Simulation summary

At the PBEsol at r²SCAN's lattice level, the Hf-O pair (Hf_Zr–O_i) in monoclinic ZrO2 (charge state +2, C1 symmetry) shows a mean distance from O to 2 O neighbours (for the defect's O) of 1.483 Å.